La₂Ir₃GaAl₄ [No. 115] by DFT-r2SCAN → calculated energy gap 0.0 eV
Ag₂CuPO₄ [No. 1] by r²SCAN with spin–orbit coupling → spin-splitting energy ΔE (VB) 44 meV, spin-orbit-induced spin splitting in the conduction band 0.00 meV, conduction-band spin-splitting coefficient α 0.07 eV Å
ordered PtGe₀.₂₅Si₀.₇₅ [No. 6] by DFT-r2SCAN → interband contribution to ε2 at 3 eV 19, interband contribution to ε2 at 5 eV 11
ordered Cs₀.₅Rb₁.₅ZnH₄ [No. 164] by DFT-r2SCAN → volume per atom 21 Å3/atom
SrIr₂Al₂ [No. 139] by DFT-r2SCAN → avg. Bader vol. (Sr) 16.9 Å³, avg. Bader vol. (Ir) 32.3 Å³, avg. Bader vol. (Al) 6.8 Å³
NbVCTe₂ [No. 156] by r²SCAN+rVV10 → CIE L* 73, a* coordinate in CIELAB color space 3, CIE 1976 b* coordinate -5, C* 6
Y2Pt4In3Ge [P-4m2] by DFT-r2SCAN → interband contribution to ε2 at 3 eV 10, interband contribution to ε2 at 5 eV 8.0
Sc₂IrGe₃ [No. 8] by DFT-r2SCAN → unscreened Drude plasma frequency ħω_p 3.28 eV, minimum principal-axis bare plasma energy ħω_p,min 2.86 eV, lowest plasmon energy ħω_pl 17.42 eV, solar absorptance of an opaque sample 42 %, luminous transmittance of a 10 nm thick film 20 %, hyperbolic bandwidth 0.00 eV
Rh₅Ir₂Zn [No. 139] by DFT-r2SCAN → volume per atom 14 Å3/atom
CaNiPdO₄ [No. 74] by r²SCAN+U → Pd–O nearest-neighbor distance 2.01 Å, Ni–O nearest-neighbor distance 2.07 Å, Ca–O nearest-neighbor distance 2.16 Å
Mn₄Ir₇Ge₆ [No. 229] by DFT-r2SCAN → σ_abs/V for a small spherical nanoparticle in water at λ = 400–700 nm 9.2 μm²/μm³, σ_abs/V for a small spherical nanoparticle in water at λ = 700–1350 nm 4.7 μm²/μm³
RbZnInBr4 [P21/m] by r²SCAN+rVV10 → electron band mass 0.68 m_0
AgMn₂Br₆ [No. 162] by DFT-HSE06 → calculated energy gap 0.0 eV
PbSnH₂Cl₈ [No. 12] by r²SCAN+rVV10 → unsigned quadrupole coupling constant (QCC) of H 0.113 MHz, highest H NQR frequency 0.086 MHz
RuAl6Ge2 [P-62m] by DFT-r2SCAN → formation energy from the elements -0.2 eV per atom
Ca₃Ag₄Au₄ [No. 71] by DFT-r2SCAN → volume per atom 22 Å3/atom